Relaxed structures from a DFT study of these cases:
- the reaction Al(NH2)2* + F* + NH3(g) → Al(NH2)3* + HF(g) at a top Al atom (originally bonded to 3 O and 3 F) on fluorinated α-Al2O3(0001), with 15.3 F per nm²
- the reaction Al(NH2)3* → Al vacancy + Al(NH2)3(g) at a top Al atom (originally bonded to 3 O and 3 F) on fluorinated α-Al2O3(0001), with 15.3 F per nm²
- the reaction Al* + 3 F* → Al vacancy + AlF3(g) at a top Al atom (originally bonded to 3 O and 3 F) on fluorinated α-Al2O3(0001), with 15.3 F per nm²
- the reaction Al* + 3 F* + 3 NH3(g) → Al vacancy + Al(NH2)3(g) + 3 HF(g) at a top Al atom (originally bonded to 3 O and 3 F) on fluorinated α-Al2O3(0001), with 15.3 F per nm²
- a top Al atom (originally bonded to 3 O and 3 F) carrying 2 NH2 (the surface has 2 F fewer) on fluorinated α-Al2O3(0001), with 15.3 F per nm²
- a top Al atom (originally bonded to 3 O and 3 F) carrying 3 NH2 (the surface has 3 F fewer) on fluorinated α-Al2O3(0001), with 15.3 F per nm²

They can include metastable forms and reference structures, such as a clean host or a free molecule. Learned potentials proposed many of the starting structures, and made any amorphous part.

A slab (Al42F39H6N3O42), relaxed in r2SCAN+rVV10 with the first 28 atoms held:
132
Lattice="12.5758 0 0 -6.2879 10.891 0 0 0 25" pbc="T T F"
F 10.91 0.639 6
F 1.387 1.123 6.001
F 3.873 1.349 6.001
F 6.419 2.195 6.001
F 9.472 2.679 6
F -0.618 2.905 6
F 1.928 3.751 6
F 4.981 4.235 6
F 7.466 4.461 6
F -2.563 5.307 6
F 0.489 5.791 6
F 2.975 6.017 6
F 5.521 6.863 6
F -4.002 7.347 6
F -1.516 7.573 6
F 1.03 8.419 6.001
F 4.082 8.903 6
F 6.568 9.129 6
F -3.462 9.975 6
F -0.409 10.459 6
F 2.077 10.684 6
Al 5.391 1.038 6.824
Al 0.899 2.593 6.824
Al 8.984 4.149 6.824
Al 4.492 5.705 6.824
Al 0.001 7.261 6.824
Al -4.491 8.817 6.824
Al 3.594 10.373 6.824
Al 1.798 5.185 7.149
Al -2.695 6.743 7.149
Al 0.9 9.855 7.149
Al 2.69 0.517 7.157
Al 10.784 2.07 7.157
Al 6.289 3.63 7.152
Al 5.392 8.304 7.157
O 4.281 0.079 8.064
O 6.782 0.559 8.063
O 9.607 0.924 8.065
O -0.211 1.629 8.082
O 2.285 2.11 8.066
O 5.114 2.48 8.068
O 7.872 3.188 8.068
O 10.369 3.668 8.064
O 0.623 4.036 8.061
O 3.382 4.739 8.063
O 5.88 5.223 8.067
O 8.702 5.593 8.063
O -1.109 6.301 8.059
O 1.387 6.78 8.059
O 4.216 7.145 8.064
O 6.974 7.858 8.066
O -3.103 8.334 8.061
O -0.276 8.702 8.059
O 2.482 9.412 8.061
O 4.984 9.893 8.082
O -4.771 10.26 8.082
Al 8.092 1.555 8.875
Al 3.59 3.107 8.875
Al -0.897 4.667 8.867
Al 7.185 6.23 8.875
Al 2.696 7.781 8.867
Al -1.797 9.334 8.867
Al 0.001 0 8.959
Al 5.388 1.037 9.424
Al 0.891 2.581 9.427
Al 8.984 4.147 9.423
Al 4.493 5.707 9.424
Al 0.001 7.261 9.414
Al -4.498 8.83 9.427
Al 3.609 10.372 9.427
O 8.372 0.108 10.244
O 3.868 1.67 10.245
O 6.695 2.036 10.244
O 9.197 2.514 10.245
O -0.629 3.25 10.235
O 2.197 3.588 10.245
O 4.705 4.075 10.244
O 7.466 4.78 10.244
O -2.293 5.177 10.217
O 0.209 5.632 10.234
O 2.953 6.316 10.217
O 5.801 6.707 10.245
O 8.297 7.196 10.245
O -1.514 7.895 10.234
O 1.307 8.255 10.234
O 3.79 8.721 10.235
O -3.158 9.812 10.235
O -0.657 10.289 10.217
O 11.18 0.476 10.276
O 1.111 0.971 10.276
O 6.574 9.444 10.276
Al 1.784 5.176 11.141
Al -2.696 6.758 11.141
Al 0.914 9.848 11.141
Al 2.7 0.492 11.186
Al 10.801 2.092 11.187
Al 6.289 3.63 11.161
Al 5.365 8.308 11.187
Al 8.081 1.56 11.463
Al 3.599 3.114 11.463
Al -0.928 4.695 11.451
Al 7.186 6.218 11.463
Al 2.687 7.739 11.451
Al -1.757 9.348 11.451
Al 0.001 0 11.633
F 7.075 0.385 12.309
F 9.572 1.251 12.344
F 2.586 1.976 12.343
F 5.107 2.809 12.316
F 7.591 3.018 12.316
F -2.042 3.621 12.274
F 0.582 4.363 12.314
F 3.085 4.572 12.309
F 6.168 5.065 12.316
F 8.707 5.934 12.309
F -1.382 6.17 12.294
F 1.637 6.609 12.294
F 4.174 7.311 12.274
F 6.707 7.664 12.343
F -2.8 8.206 12.315
F -0.253 9.003 12.294
F 2.22 9.213 12.314
F -2.129 10.85 12.274
N -0.435 1.615 12.496
N 5.108 9.706 12.496
N -4.671 10.461 12.496
H 0.321 2.277 12.611
H -4.475 9.475 12.611
H 4.156 10.03 12.611
H -0.87 1.517 13.405
H 5.411 9.378 13.405
H -4.538 10.887 13.405
